PBE0-D3(BJ)/SMD//B3LYP-D4 predicts that the wet-etch reaction in which aqueous OH⁻ breaks the Si-Si bond of silicon modeled as a SiH(SiH3)2-SiH3 cluster (associative path, 1 extra explicit water, 1 M etchant) (remark: this method missed its lab check; with so few waters the barrier may be far off) has a Gibbs free energy of activation ΔG‡ at 25 °C for the greatest climb from the reactants or any previously reached minimum of 38.6 kJ mol⁻¹ and a log10(k_Eyring/s⁻¹) per bond at 25 °C with 1 mol/L etchant of 6.0. LC-ωPBE-D3(BJ)/SMD//B3LYP-D4 gives the aqueous Ge(OH)-OGeOH + HF2⁻ reaction (Ge–O cleavage, GeO cluster model) (3 additional explicit H₂O, etchant at 1 mol L⁻¹, alternative pathway (associative) rather than the lowest found) (remark: this method missed its lab check; rough, as a constrained structure stands in for a saddle) a Gibbs free energy of activation ΔG‡ at 25 °C for the greatest climb from the reactants or any previously reached minimum of 64.5 kJ mol⁻¹. r²SCAN-D4/SMD//B3LYP-D4 predicts that water attack on the SiN_x model cluster Si(NH2)3-NH2 in the aqueous phase with rupture of the Si–N bond (microsolvated by 6 additional waters, in pure water, associative channel) (remark: this method missed its lab check; ωB97M-V's Si-N barriers are far below those from measured etch rates) has a Gibbs free energy of activation ΔG‡ at 25 °C for the greatest climb from the reactants or any previously reached minimum of 56.8 kJ mol⁻¹ and a log10 of the reaction rate per bond in 1/s from the Eyring equation for pure water at 25 °C of 2.8. ωB97M-V/C-PCM//B3LYP-D4 predicts that the Si-O bond-breaking step in wet etching of SiO2 (modeled by the Si(OH)F2-OSiH3 cluster) by liquid water (microsolvated by 2 additional waters, in pure water, associative channel) (remark: this method missed its lab check) has a Gibbs free energy of activation ΔG‡ at 25 °C for the greatest climb from the reactants or any previously reached minimum of 55.4 kJ mol⁻¹ and a log10 of the reaction rate per bond in 1/s from the Eyring equation for pure water at 25 °C of 3.1. r²SCAN-D4/SMD//B3LYP-D4 predicts that the cleavage of the Si–O bond by H3PO4 in water for the Si(OSiH3)(OH)2-OSiH3 cluster model of SiO2 (associative path, 1 extra explicit water, 1 M etchant) (remark: this method missed its lab check) has a Gibbs free energy of activation ΔG‡ at 25 °C for the greatest climb from the reactants or any previously reached minimum of 70.8 kJ mol⁻¹ and a log10(k_Eyring/s⁻¹) per bond at 25 °C with 1 mol/L etchant of 0.4. ωB97M-V/C-PCM//B3LYP-D4 gives the aqueous cleavage of the Si-H bond of SiH3-H by F⁻ with NH4⁺ (associative reaction path, 1 M etchant as a preformed complex, 3 added explicit waters) (remark: this method missed its lab check) a Gibbs free energy of activation ΔG‡ at 25 °C for the greatest climb from the reactants or any previously reached minimum of 84.7 kJ mol⁻¹ and a log10 k (Eyring, per bond, k in s⁻¹, 25 °C, 1 M preassociated etchant) of -2.0. LC-ωPBE-D3(BJ)/SMD//B3LYP-D4 gives SiH3-SiH3 as a silicon cluster model, Si-Si bond oxidized by Br2(aq) (microsolvated by 3 additional waters, 1 mol/L etchant, concerted oxidation) (remark: this method missed its lab check) a Gibbs free energy of activation ΔG‡ at 25 °C for the greatest climb from the reactants or any previously reached minimum of 101.6 kJ mol⁻¹ and a log10(k_Eyring/s⁻¹) per bond at 25 °C with 1 mol/L etchant of -5.0. LC-ωPBE-D3(BJ)/SMD//B3LYP-D4 gives the aqueous cleavage of the Ge-Ge bond of GeH(OH)2-GeH3 (a cluster model of germanium) by HF with H3O⁺ (3 further explicit waters, etchant at 1 mol/L, its parts already together, an alternative to the lowest path found, associative path) (remark: this method missed its lab check; ωB97M-V's barriers for Ge and SiGe are far above those from measured etch rates) a Gibbs free energy of activation ΔG‡ at 25 °C for the greatest climb from the reactants or any previously reached minimum of 179.7 kJ mol⁻¹.